Simulation summary

compound; space group; theory; result
Cs2RbSb2Br9; P-3m1, No. 164; r2SCAN+rVV10; "mean Bader atomic volume of cesium 39.4 Å^3; mean Bader atomic volume of rubidium 32.9 Å^3; mean Bader atomic volume of antimony 19.9 Å^3; mean Bader atomic volume of bromine 39.6 Å^3"
V4WMn3; P4/mmm, No. 123; r²SCAN; "mean Bader atomic volume of vanadium 11.3 Å^3; mean Bader atomic volume of tungsten 18.9 Å^3; mean Bader atomic volume of manganese 14.9 Å^3"
CrRu6Al5; Cmmm, No. 65; r²SCAN; "mean Bader atomic volume of chromium 9.4 Å^3; mean Bader atomic volume of ruthenium 20.6 Å^3; mean Bader atomic volume of aluminum 4.9 Å^3"
ScFeIn5; P4/mmm, No. 123; r²SCAN; "mean Bader atomic volume of scandium 13.2 Å^3; mean Bader atomic volume of iron 15.2 Å^3; mean Bader atomic volume of indium 24.8 Å^3"
K5Se3; I4/m, No. 87; r2SCAN+rVV10; "mean Bader atomic volume of potassium 22.1 Å^3; mean Bader atomic volume of selenium 45.1 Å^3"
orthorhombic ErCoO3; -; r2SCAN+U; "mean Bader atomic volume of erbium 11.7 Å^3; mean Bader atomic volume of cobalt 7.1 Å^3; mean Bader atomic volume of oxygen 10.5 Å^3"
MgNiSi3; Cmmm; r²SCAN; "mean Bader atomic volume of magnesium 6.1 Å^3; mean Bader atomic volume of nickel 16.5 Å^3; mean Bader atomic volume of silicon 18.0 Å^3"
Cd2Br3F; C2/m, No. 12; r2SCAN+rVV10; "mean Bader atomic volume of cadmium 16.3 Å^3; mean Bader atomic volume of bromine 35.1 Å^3; mean Bader atomic volume of fluorine 15.3 Å^3"
Mo3Ni2Pt4; C2/m, No. 12; r²SCAN; "mean Bader atomic volume of molybdenum 12.9 Å^3; mean Bader atomic volume of nickel 10.9 Å^3; mean Bader atomic volume of platinum 16.9 Å^3"
BiRe3O12; R3c, No. 161; r²SCAN; "mean Bader atomic volume of bismuth 18.0 Å^3; mean Bader atomic volume of rhenium 12.0 Å^3; mean Bader atomic volume of oxygen 18.9 Å^3"
Ba2NiIr3Sn4; P-4m2, No. 115; r²SCAN; "mean Bader atomic volume of barium 24.7 Å^3; mean Bader atomic volume of nickel 17.2 Å^3; mean Bader atomic volume of iridium 26.8 Å^3; mean Bader atomic volume of tin 21.2 Å^3"
HfTa6Sn6; P6/mmm, No. 191; r²SCAN; "mean Bader atomic volume of hafnium 17.8 Å^3; mean Bader atomic volume of tantalum 17.4 Å^3; mean Bader atomic volume of tin 24.5 Å^3"
Li2PbHgF8; C2/m, No. 12; r²SCAN; "mean Bader atomic volume of lithium 3.3 Å^3; mean Bader atomic volume of lead 12.9 Å^3; mean Bader atomic volume of mercury 18.8 Å^3; mean Bader atomic volume of fluorine 15.0 Å^3"
Cs2NaTlBi2; Ibam; r2SCAN+rVV10; "mean Bader atomic volume of cesium 44.1 Å^3; mean Bader atomic volume of sodium 11.3 Å^3; mean Bader atomic volume of thallium 31.0 Å^3; mean Bader atomic volume of bismuth 57.8 Å^3"
Li6CrH8; Fm-3m, No. 225; r²SCAN; "mean Bader atomic volume of lithium 3.5 Å^3; mean Bader atomic volume of chromium 11.8 Å^3; mean Bader atomic volume of hydrogen 12.4 Å^3"
YScRuPt; P4mm, No. 99; r²SCAN; "mean Bader atomic volume of yttrium 14.0 Å^3; mean Bader atomic volume of scandium 10.2 Å^3; mean Bader atomic volume of ruthenium 24.1 Å^3; mean Bader atomic volume of platinum 25.9 Å^3"